We ran HSE06+D3 on rhombohedral Ca1 Cd1 S1 Se1 (space group R3m, no. 160) and found that its net magnetic moment μ is 0.00 μ_B/atom.
We ran r²SCAN on hexagonal N3 Ta2 V1 (space group P-62m, no. 189) and found that its net magnetic moment μ is 0.00 μ_B/atom.
When rhombohedral Ir1 O6 Sr4 (space group R-3c, no. 167) is calculated with r²SCAN (remark: the magnetic order is undecided), the net magnetic moment μ is 0.09 μ_B/atom.
When monoclinic Ir1 La2 Ni1 O6 (space group P21/c, no. 14) is calculated with r2SCAN+U, the net magnetic moment μ is 0.10 μ_B/atom.
When cubic Al4 Ge1 Li4 Na12 Te12 (space group I23, no. 197) is calculated with HSE, the net magnetic moment μ is 0.00 μ_B/atom.
We ran r2SCAN+U on Ca5VO6 (space group C2/m) and found that its net magnetic moment μ is 0.00 μ_B/atom.
We ran r²SCAN on tetragonal Cd2 Mg6 S7 Se1 (space group P-4m2, no. 115) and found that its net magnetic moment μ is 0.00 μ_B/atom.
We ran HSE on tetragonal B1 Bi1 Cd2 F4 (space group I-4, no. 82) and found that its net magnetic moment μ is 0.00 μ_B/atom.